DFT results

hydroxylated monoclinic ZrO<sub>2</sub> (-111) facet with 4.5 μ-OH groups per nm², C atom (in C7H12NOZr; bonded to 3 H and N; one of 2 alike) of the adsorbed product of the step O-Zr(C5H5)(NMe2)2* + H2O → O-Zr(C5H5)(NMe2)(OH)* + HNMe2 (earlier: ZrCp(NMe2)3 binds at O-H and loses NMe2 as HNMe2), adsorbed at an areal density of 0.75/nm² by PBEsol ΔSCF on r2SCAN+rVV10 geometries (remark: its lab check passed, but had no case like this; the product may have lower forms) -> C 1s binding energy (referenced to the vacuum level of the adsorbate-free surface, calibrated to one measured line) 289.97 eV
surface step N(CH<sub>3</sub>)<sub>2</sub>* + O* → CH<sub>3</sub>NCH<sub>2</sub>* + OH* on the (0001) face of ruthenium by rev-vdW-DF2 -> breaking C-H bond distance at the TS 1.44 Å, d(H–O) at the transition state for the incipient bond 1.24 Å, magnitude of the imaginary frequency at the transition state in the rigid-slab approximation 1322 cm⁻¹, transition-state net Bader charge of the adsorbate -1.06 e, ZPE correction to the forward barrier -0.13 eV
Si(100)-(2×1):H with one H bonded to each Si of every dimer, band of the symmetric Si-C stretch of CH3 bonded to Si (one mode per cell) at the reacting site after the step Si-H* + SiMe3(NMe2) → Si-SiMe3* + HNMe2, lateral cell size 1.2 nm² by rev-vdW-DF2 (remark: the product may have lower forms) -> mean bond distance of the stretching bonds 1.886 Å
amorphous InGaZnO<sub>4</sub> with a low mass density of 4.75 g cm⁻³, O atom (bonded to 1 In, 1 Ga and 1 Zn; 3.24 Å from the defect) at interstitial H (charge -1; as a hydroxyl; nearest metals Zn at 2.4 Å, In at 2.7 Å, In at 2.8 Å, Zn at 2.9 Å and In at 2.9 Å) by LAK on r2SCAN geometries (remark: such values missed their lab check; a learned potential made the glass; metals trap two of the electrons, and in HSE06 such forms are almost never as stable as charge +1; includes a lasting rearrangement of the glass) -> ¹⁷O NMR quadrupolar coupling parameter C_Q 3.47 MHz
RhAl (Pm-3m, No. 221), Ge_Rh at the (110) APB, fault vector 1/2[1-11], slid laterally off the ideal configuration by DFT (r2SCAN) (remark: not checked against measurements) -> ΔE<sub>seg</sub> (site adjacent to the fault plane, nearest position, negative = segregation favored) -1.481 eV
A-La<sub>2</sub>O<sub>3</sub>, lanthanum vacancy, total magnetization (μB): 1 for q = 0, 0 for q = -1, metastable minimum for q = 0 by DD-r2SCAN (remark: the same atoms are lower as another defect; the host also self-traps holes; such values missed their lab check) -> vertical hole photoionization energy of the defect in charge state 0 2.47 eV
Cp overlayer on the (321) face of molybdenum, simulation cell of 1.67 nm² in the surface plane by rev-vdW-DF2 -> work function at a coverage of 4.2 per nm² 3.35 eV, adsorbate Bader charge, averaged over the adlayer, at 4.2 adsorbates/nm² -0.99 e
gas-phase reaction VCl3(NCO) → VCl3 + NCO by ωB97M-V//PBE0-D3(BJ) (remark: not checked against measurements; unsure, as CCSD(T) disagrees) -> ΔH<sub>diss</sub>(298 K) of the bond 285.9 kJ/mol, Δ<sub>r</sub>G (298 K, 1 bar) 239 kJ/mol, Δ<sub>r</sub>G (500 K, 1 bar) 205 kJ/mol, Δ<sub>r</sub>G (700 K, 1 bar) 172 kJ/mol
hydrogen-covered silicon (001)-2×1 surface with a single subsurface phosphorus atom immediately under the reacting site, reaction Ge2H6(g) + H* → GeH3* + GeH4(g) (exchange with a surface group; the two bonds swap partners) at a surface Si atom, 2.36 nm² slab cell by transition-state theory on r2SCAN+rVV10 (remark: not checked against measurements; a lower path may exist; its electronic state is in doubt) -> log10 of the surface reaction rate constant in s⁻¹, starting from the adsorbed state, at 800 °C 4.7
reaction CoCp(CO)* → Co(Cp)* + CO* on Co(0001) by rev-vdW-DF2 (remark: this method puts whole depositions too far uphill) -> surface reaction energy ΔE, each adsorbate in its own cell 0.20 eV
gaseous ZnH(OSiMe3)⁺, doublet, cation of: hydrido(trimethylsiloxo)zinc by ωB97X-D3(BJ) -> Hirshfeld charge on Zn 0.60 e, Hirshfeld charge of the monatomic H ligand on the Zn center -0.10 e, Hirshfeld charge on the trimethylsiloxo ligand 0.50 e, Hirshfeld spin on Zn 0.01, net Hirshfeld spin population at the lone H ligand of the central Zn 0.00, Hirshfeld spin population on the trimethylsiloxo ligand 0.99
gaseous MoCl4(NEt2)⁺, cation of: tetrachloro(diethylamido)molybdenum by ωB97M-V//ωB97X-D3(BJ) (remark: the ion is at best metastable) -> 2S+1 (ground state) 1